Calculated properties

TM gives tetragonal Pd5PbSb (palladium lead antimonide) (P4/mmm) a DOS within ~0.2 eV of EF of 0.450 states/eV per atom.
r2SCAN meta-GGA gives orthorhombic Fr-Rb-Cu compound Fr3RbCu4 (Pmmm) (biaxially strained by +0.5% in the (001) plane) a longest center-to-vertex distance in the Cu coordination polyhedron of 4.415 Å.
r2SCAN meta-GGA predicts that rhombohedral Cs2Rb2HgSb2 (cesium rubidium mercury antimonide) (R-3m) ((0001) plane strained biaxially by +2%, remaining dimensions unchanged) has a directionally averaged hole effective mass (harmonic mean) of 1.346 m₀, a strain energy of 2.957 meV per atom and a ⟨σ∥⟩ (tension positive) of 0.455 GPa.
r2SCAN meta-GGA gives orthorhombic SnGe2Pb2 (Imm2) a volume of 32.5 A^3/atom.
GFN1-xTB (tight binding) gives tetragonal Pd-Al compound Pd7Al (I4/mmm) (biaxially strained by -0.8% in the (001) plane) a strain energy of 0.193 meV per atom and a ⟨σ∥⟩ (tension positive) of -0.839 GPa.
HSE06 hybrid DFT predicts that ZrMn6Ge6 (P6/mmm) (spins 120° order) (remark: doubtful) has a ΔE vs. the calculation with initially parallel spins of 4.877 meV per Mn atom.
DFT (PBEsol) gives L11 PtCu (R-3m) (-0.5% uniaxial strain along [11-20]) a computed band gap of 0.00 eV.
r2SCAN+SOC predicts that trigonal Sn4SSe6Te (P3m1) has a DOS within ~0.4 eV of EF of 0.133 states/eV per atom.
HSE06+D3 gives trigonal ordered ZrS0.2Se1.8 (P3m1) an a-axis lattice constant of 3.763 Å, a lattice constant c of 31.41 Å, a mass density of 5.170 g/cm3, an average nearest-neighbor distance of 2.666 Å, a smallest first-neighbour distance of selenium of 2.680 Å and a longest center-to-vertex distance in the Se coordination polyhedron of 2.695 Å.
r2SCAN meta-GGA gives a 2D slab of NbWTe4 (niobium tungsten telluride) (+1% in-plane uniaxial strain perpendicular to the shortest lattice vector) a workfunction of 5.06 eV.
MACE-MPA-0 (machine-learned potential) predicts that orthorhombic La2Pd2AlInGa4 (Pmm2) has an incompressibility of 72 GPa.
DFT (PBEsol) gives monoclinic HfTiZr2O2 (hafnium titanium zirconium oxide) (Cm) a ΔHf of -1.81 eV atom⁻¹.
DFT-LDA predicts that CdHgSSe (Pmm2) has a volume of 26.4 A^3/atom.
r2SCAN meta-GGA predicts that orthorhombic Zr3PbO (zirconium lead oxide) (Cmcm) has a volume of 18.7 A^3/atom.
N12 predicts that cubic Zr3AlC (zirconium aluminum carbide) (Pm-3m) (biaxially strained by -0.5% in the (001) plane) has a volume of 17.8 A^3/atom.
DFT (PBEsol) gives ThBi (R-3m) a volume of 29.9 A^3/atom.
PBEsol+SOC predicts that trigonal Fe-Co-Sn compound Fe3Co4Sn2 (P-3m1) has a computed band gap of 0.00 eV.
v2-sregTM predicts that tetragonal InAlB2P4 (I-42m) (remark: doubtful) has a me* of 0.47 m₀.
DFT (PBEsol) gives rhombohedral Li3TaS3Te (R3m) (remark: without LO-TO splitting) a maximum zone-center phonon frequency (no LO-TO splitting) of 452 cm-1.
sX-LDA predicts that BaSc2Te4O12 (P-1) has a computed band gap of 4.44 eV.
DFT (PBEsol) predicts that tetragonal MgAg2SiSe4 (I-42m) has an a-axis lattice constant of 5.784 Å, a lattice constant c of 11.77 Å, a mass density of 4.924 g/cm3 and an average nearest-neighbor distance of 2.413 Å.
PET-OMAD-S (machine-learned potential) predicts that monoclinic cadmium metaniobate (C2/m) ((001) plane strained biaxially by -3.6%, remaining dimensions unchanged) has a strain energy of 32.70 meV per atom and a ⟨σ∥⟩ (tension positive) of -11.59 GPa.
r2SCAN+SOC predicts that tetragonal SrNi2Ge2 (strontium nickel germanide) (I4/mmm) has a DOS within ~0.4 eV of EF of 0.625 states/eV per atom.
OFR2 predicts that TaRh5 (Cmmm) has a DOS within ~0.2 eV of EF of 0.799 states/eV per atom.
LDA (VWN) gives tetragonal Mn-Ni compound Mn4Ni5 (I4/mmm) (biaxially strained by +3% in the (001) plane) (remark: not the ground state) a computed band gap of 0.00 eV.
r2SCAN meta-GGA gives orthorhombic Sc4P3S (Cmmm) (biaxially strained by -1.6% in the (100) plane) an a-axis lattice constant of 7.560 Å, a lattice constant b of 10.41 Å, a lattice constant c of 3.680 Å, a mass density of 3.495 g/cm3, an average nearest-neighbor distance of 2.599 Å and a smallest first-neighbour distance of scandium of 2.587 Å.
r2SCAN meta-GGA gives rhombohedral SbNiF6 (R-3) (under 1.5 GPa) a change in cell volume of -6.672 %.
HSE06+D3 gives tetragonal CHN (I4mm) (at 3 GPa) a volume of 10.8 A^3/atom.
HSE06 hybrid DFT gives tetragonal RbCuMnTe2 (rubidium copper manganese telluride) (I-4m2) (+2.4% uniaxial deformation along [001]) a volume of 30.5 A^3/atom.
DFT (PBEsol) gives tetragonal Au-Co-Sn compound Au2CoSn (P4/mmm) an incompressibility of 127 GPa.
DFT (PBEsol) predicts that Ca3Ga4Al2 (C2/m) has a ΔHf of -0.45 eV atom⁻¹.
Stillinger-Weber (force field) predicts that monoclinic Cd4HgS3Te2 (Cm) has a lowest Γ-point phonon frequency excluding acoustic modes (imaginary reported as negative) of 51.66 cm-1.